Computed values

1. rhombohedral ErAu3Al7 (#167): DFT (r2SCAN) Er-projected mean phonon frequency 92 cm^-1, Au-projected mean phonon frequency 103 cm^-1, Al-projected mean phonon frequency 258 cm^-1
2. Ba2MgReN4 (P21/m): DFT (r2SCAN) Ba-projected mean phonon frequency 100 cm^-1, Mg-projected mean phonon frequency 303 cm^-1, Re-projected mean phonon frequency 190 cm^-1, N-projected mean phonon frequency 440 cm^-1
3. rhombohedral NaSr3RhO6 (#167): DFT (r2SCAN) Na-projected mean phonon frequency 230 cm^-1, Sr-projected mean phonon frequency 140 cm^-1, Rh-projected mean phonon frequency 261 cm^-1, O-projected mean phonon frequency 371 cm^-1
4. rhombohedral MnTi(BO3)2 (#148): r²SCAN+U Mn-projected mean phonon frequency 178 cm^-1, Ti-projected mean phonon frequency 309 cm^-1, B-projected mean phonon frequency 884 cm^-1, O-projected mean phonon frequency 511 cm^-1
5. CdZn4Se5 (R3m): DFT (r2SCAN) Cd-projected mean phonon frequency 106 cm^-1, Zn-projected mean phonon frequency 142 cm^-1, Se-projected mean phonon frequency 158 cm^-1
6. Ba2Te3 (P-1): r²SCAN+rVV10 Ba-projected mean phonon frequency 76 cm^-1, Te-projected mean phonon frequency 82 cm^-1
7. MgHgSn2As4 (I-4): r²SCAN+rVV10 Mg-projected mean phonon frequency 244 cm^-1, Hg-projected mean phonon frequency 61 cm^-1, Sn-projected mean phonon frequency 133 cm^-1, As-projected mean phonon frequency 164 cm^-1
8. orthorhombic ordered Mg0.75Cd0.25O (#31): DFT (r2SCAN) Mg-projected mean phonon frequency 356 cm^-1, Cd-projected mean phonon frequency 127 cm^-1, O-projected mean phonon frequency 437 cm^-1